Computed values

When FeCoPtNi in Pmmm is calculated with PBE, the density of states within about 0.2 eV of the Fermi level is 0.700 states/eV per atom, the mean Fermi velocity is 3.406 10⁵ m/s, the spin polarisation near the Fermi level is -49.55 % and the largest spin moment on one atom is 2.907 μB.
When intermetallic TiIr4Al in F-43m, no. 216 is calculated with LDA, the density of states within about 0.2 eV of the Fermi level is 0.816 states/eV per atom.
When CuTlO2 (copper thallium oxide) in P4/mmm, no. 123 (at 12 GPa) is calculated with revTPSS, the density of states within about 0.2 eV of the Fermi level is 0.311 states/eV per atom and the mean Fermi velocity is 5.637 10⁵ m/s.
When a 2D slab of CrTaSe4 (chromium tantalum selenide) (-0.8% uniaxial strain along a shortest lattice vector) is calculated with PBEsol, the density of states within about 0.2 eV of the Fermi level is 0.383 states/eV per atom, the spin polarisation near the Fermi level is 12.56 %, the largest spin moment on one atom is 2.477 μB, the energy relative to the unstrained cell is 0.559 meV/atom and the uniaxial stress, positive in tension is -0.564 N/m.
When intermetallic MoNi in R-3m, no. 166 is calculated with r2SCAN, the density of states within about 0.2 eV of the Fermi level is 1.144 states/eV per atom and the mean Fermi velocity is 4.452 10⁵ m/s.
When hexagonal MoP is calculated with LDA, the density of states within about 0.2 eV of the Fermi level is 0.376 states/eV per atom and the mean Fermi velocity is 6.420 10⁵ m/s.
We ran r2SCAN on Pt5PdGe2Si in Amm2, no. 38 (at 3 GPa) and found that its density of states within about 0.2 eV of the Fermi level is 0.208 states/eV per atom.
We ran PBEsol on CdGePAs in R3m, no. 160 (-1% uniaxial strain along [0001]) and found that its density of states within about 0.2 eV of the Fermi level is 0.345 states/eV per atom, its energy relative to the unstrained cell is 0.660 meV/atom and its uniaxial stress, positive in tension is -0.881 GPa.
When intermetallic Ag3Cu3Sn2 in Pm, no. 6 (+1.5% biaxial strain in the (001) plane) is calculated with PBE, the density of states within about 0.2 eV of the Fermi level is 0.247 states/eV per atom.
When GaSbAs2 in P-4m2, no. 115 is calculated with RPBE, the density of states within about 0.2 eV of the Fermi level is 0.452 states/eV per atom and the mean Fermi velocity is 5.474 10⁵ m/s.
When B2 TiPt is calculated with WC, the density of states within about 0.2 eV of the Fermi level is 1.409 states/eV per atom and the mean Fermi velocity is 3.938 10⁵ m/s.
When Fe in Im-3m is calculated with WC, the density of states within about 0.2 eV of the Fermi level is 0.934 states/eV per atom, the mean Fermi velocity is 4.408 10⁵ m/s, the spin polarisation near the Fermi level is 38.62 % and the largest spin moment on one atom is 2.050 μB. In the lab, it shows an ordered moment of 2.22 μB (bcc, for Fe, polarised neutron diffraction).
We ran optB88-vdW on rock-salt InN in Fm-3m, no. 225 (remark: doubtful) and found that its density of states within about 0.2 eV of the Fermi level is 0.020 states/eV per atom.
We ran PBEsol on intermetallic ZrCd2 in Fd-3m, no. 227 and found that its density of states within about 0.2 eV of the Fermi level is 1.346 states/eV per atom, its shear modulus (Hill average) is 48.37 GPa, its Young's modulus (Hill average) is 125.2 GPa, its elastic constant C11 is 163.8 GPa, its elastic constant C12 is 70.08 GPa and its elastic constant C44 is 49.41 GPa.
When intermetallic Fe4PtNi3 in C2/m, no. 12 (+1.5% biaxial strain in the (001) plane) is calculated with PBE, the density of states within about 0.2 eV of the Fermi level is 0.653 states/eV per atom, the spin polarisation near the Fermi level is -48.49 %, the largest spin moment on one atom is 2.751 μB, the energy relative to the unstrained cell is 4.172 meV/atom and the mean in-plane stress, positive in tension is 3.671 GPa.
We ran r2SCAN on AsSb3 in Cm, no. 8 (remark: doubtful) and found that its density of states within about 0.2 eV of the Fermi level is 0.052 states/eV per atom.
When B2NSb in Cm, no. 8 is calculated with r2SCAN, the density of states within about 0.2 eV of the Fermi level is 0.247 states/eV per atom and the mean Fermi velocity is 7.240 10⁵ m/s.
When AlSb (aluminum antimonide) in I-4m2, no. 119 is calculated with PBEsol, the density of states within about 0.2 eV of the Fermi level is 0.388 states/eV per atom and the mean Fermi velocity is 11.66 10⁵ m/s.
We ran LDA on intermetallic Pd2Co3 in R-3m, no. 166 (+1.6% biaxial strain in the (001) plane) and found that its density of states within about 0.2 eV of the Fermi level is 1.064 states/eV per atom, its spin polarisation near the Fermi level is -69.69 % and its largest spin moment on one atom is 1.876 μB.
When cubic Nb3Sn (at 3 GPa) is calculated with PBE, the density of states within about 0.2 eV of the Fermi level is 1.428 states/eV per atom.
We ran rSCAN on PbSnAs2 (lead tin arsenide) in P-6m2, no. 187 (remark: doubtful) and found that its density of states within about 0.2 eV of the Fermi level is 0.217 states/eV per atom.
When Au2PbPBi in Amm2, no. 38 is calculated with r2SCAN, the density of states within about 0.2 eV of the Fermi level is 0.407 states/eV per atom.
When Ba2VNbO6 (barium vanadium niobium oxide) in P4/mmm, no. 123 (+1.5% uniaxial strain along [001]) is calculated with PBE, the density of states within about 0.2 eV of the Fermi level is 0.274 states/eV per atom and the spin polarisation near the Fermi level is 52.71 %.
When Zr2CN in R-3m, no. 166 is calculated with PBE, the density of states within about 0.2 eV of the Fermi level is 0.259 states/eV per atom, the mean Fermi velocity is 8.002 10⁵ m/s, the Drude plasma energy (mean over directions) is 6.382 eV, the Drude plasma energy (in the basal plane) is 6.444 eV, the Drude plasma energy (along c) is 6.255 eV and the resistivity times mean free path, ρλ (mean over directions) is 10.57 10⁻¹⁶ Ω m².